Computed values

Calculations on the reaction Cu(hfac)(vtms)(g) + 18/5 H2O(g) → Cu(s) + vtms(g) + 14/5 CO2(g) + 11/10 C2H2(g) + 6 HF(g) (hfac: hexafluoroacetylacetonate, vtms: vinyltrimethylsilane, SiC5H12) with CCSD(T) with measured sublimation enthalpies yield a reaction enthalpy at 298 K of 0.26 eV.